{"compound": "wurtzite beryllium oxide", "system": "Ca–vacancy pair moving on the Be sublattice, path: the lowest for long-range travel within one plane, charge -2", "method": "DFT-PBEsol", "remark": "a rival form or path lies close; not checked against measurements", "lowest principal value of the saddle's elastic dipole less the ground state's orientation average (positive if it expands the crystal) [eV]": -5.6, "middle principal value of the saddle's elastic dipole less the ground state's orientation average (positive if it expands the crystal) [eV]": 3.7, "highest principal value of the saddle's elastic dipole less the ground state's orientation average (positive if it expands the crystal) [eV]": 6.6}
{"compound": "cubic Sc2O3", "space_group": "Ia-3", "system": "Zn migration by the interstitial mechanism, path: the lowest for long-range travel, charge +2", "method": "hybrid DFT (HSE06)", "remark": "not checked against measurements", "lowest principal value of the saddle's elastic dipole less the ground state's orientation average (positive if it expands the crystal) [eV]": -1.7, "middle principal value of the saddle's elastic dipole less the ground state's orientation average (positive if it expands the crystal) [eV]": 9.0, "highest principal value of the saddle's elastic dipole less the ground state's orientation average (positive if it expands the crystal) [eV]": 11.0}
{"compound": "Si2N2O", "space_group": "Cmc21", "system": "He migration by the interstitial mechanism, path: the lowest for long-range travel along one line, charge 0", "method": "DFT-PBEsol", "remark": "not checked against measurements", "lowest principal value of the saddle's elastic dipole less the ground state's orientation average (positive if it expands the crystal) [eV]": -0.4, "middle principal value of the saddle's elastic dipole less the ground state's orientation average (positive if it expands the crystal) [eV]": 0.1, "highest principal value of the saddle's elastic dipole less the ground state's orientation average (positive if it expands the crystal) [eV]": 3.0}
{"compound": "ZrSiO4", "space_group": "I41/amd", "system": "Cu migration by the interstitial mechanism, path: the lowest for long-range travel along one line, charge +2", "method": "DFT-PBEsol", "remark": "the supercell may bias an open shell's anisotropy; not checked against measurements", "lowest principal value of the saddle's elastic dipole less the ground state's orientation average (positive if it expands the crystal) [eV]": -0.8, "middle principal value of the saddle's elastic dipole less the ground state's orientation average (positive if it expands the crystal) [eV]": 1.4, "highest principal value of the saddle's elastic dipole less the ground state's orientation average (positive if it expands the crystal) [eV]": 1.5}
{"compound": "alpha-quartz GeO2", "space_group": "P3121", "system": "Zr migration by the interstitial mechanism, path: the lowest for long-range travel along one line, charge +4", "method": "DFT (r2SCAN)", "remark": "a rival form or path lies close; not checked against measurements", "lowest principal value of the saddle's elastic dipole less the ground state's orientation average (positive if it expands the crystal) [eV]": -4.6, "middle principal value of the saddle's elastic dipole less the ground state's orientation average (positive if it expands the crystal) [eV]": -1.4, "highest principal value of the saddle's elastic dipole less the ground state's orientation average (positive if it expands the crystal) [eV]": 6.6}
{"compound": "hexagonal lanthanum oxide", "system": "diffusion of interstitial Ca, path: the lowest for long-range travel within one plane, charge +2", "method": "hybrid DFT (HSE06)", "remark": "not checked against measurements", "lowest principal value of the saddle's elastic dipole less the ground state's orientation average (positive if it expands the crystal) [eV]": 0.9, "middle principal value of the saddle's elastic dipole less the ground state's orientation average (positive if it expands the crystal) [eV]": 2.8, "highest principal value of the saddle's elastic dipole less the ground state's orientation average (positive if it expands the crystal) [eV]": 20.7}